Calculated properties

* 5-layer stack of WSe2 in AbA CaC AcA CaC AcA stacking, sites labeled bottom to top, uppercase for anions and lowercase for cations: r2SCAN+rVV10 in-plane lattice constant held at the single-layer value 3.303 angstrom
* stack of α-In2Se3 (fourfold side down), α-In2Se3 (fourfold side up) and α-In2Se3 (fourfold side down) (bottom to top) in AbBcA CbAaC BcCaB stacking, sites labeled bottom to top, uppercase for anions and lowercase for cations: rev-vdW-DF2 (remark: not checked against measurements) in-plane lattice constant held at the single-layer value 4.057 angstrom, interlayer E_bind (per interface) 16.49 meV/Å^2, electrostatic potential jump from the vacuum below to the vacuum above -1186.3 mV, 2D electric polarization along the upward surface normal -10.504 pC/m
* 5-layer stack of MoS2 in AbA BcB CaC AcA CaC stacking, sites labeled bottom to top, uppercase for anions and lowercase for cations: optB86b-vdW (remark: not checked against measurements) in-plane lattice constant held at the single-layer value 3.161 angstrom, interlayer E_bind (per interface) 25.29 meV/Å^2, electrostatic potential jump from the vacuum below to the vacuum above -118.4 mV, 2D electric polarization along the upward surface normal -1.048 pC/m
* stack of MoSe2, MoSe2 and WSe2 (bottom to top) in AbA BaB CbC stacking, site order bottom to top, uppercase = anion, coherently strained layers: DFT (LDA) (remark: not checked against measurements) lattice parameter 3.247 angstrom, electrostatic potential jump from the vacuum below to the vacuum above 112.4 mV, 2D electric polarization along the upward surface normal 0.995 pC/m